1. CaNSnY$_{2}$ (space group No. 123): PBEsol lowest optical phonon at the zone centre (negative if imaginary) 111.7 cm⁻¹, resistivity from phonons at 300 K (in the basal plane) 33.62 μΩ cm, resistivity from phonons at 300 K (along c) 36.82 μΩ cm, electron-phonon coupling constant λ 0.288, electrons' mean free path at 300 K 6.757 nm
2. OSn$_{4}$ (space group No. 221): PBEsol bulk modulus 66 GPa
3. BaS$_{2}$Se$_{2}$Tl$_{2}$ (space group No. 66): PBEsol transverse speed of sound in a polycrystal 1.546 km/s, elastic Debye temperature 165.7 K
4. Al$_{6}$HfV (space group No. 123): r²SCAN-L density of states within about 0.2 eV of the Fermi level 0.285 states/eV per atom
5. Au$_{2}$CaMgSn (space group No. 22): r²SCAN lattice constant a 6.121 Å, lattice constant b 6.118 Å, lattice constant c 12.27 Å, density 8.341 g/cm³, mean distance to the nearest neighbour 2.849 Å, mean distance from Ca to its 16 nearest neighbours 3.548 Å
6. AlCoNiTi (space group No. 47): PBEsol density of states within about 0.2 eV of the Fermi level 0.795 states/eV per atom, mean Fermi velocity 3.285 10⁵ m/s, shear modulus (Hill average) 73.72 GPa, Young's modulus (Hill average) 195.3 GPa, Drude plasma energy (mean over directions) 4.679 eV, resistivity times mean free path, ρλ (mean over directions) 8.646 10⁻¹⁶ Ω m²
7. CdSc$_{2}$ (space group No. 63), cell parameters taken from Sc$_{2}$Zn: HSE06 calculated band gap 0.0 eV
8. BaN$_{2}$Si (space group No. 122), biaxial ε$_{∥}$ = +0.8%, (110) plane: BLYP energy relative to the unstrained cell 0.856 meV/atom, mean in-plane stress, positive in tension 1.105 GPa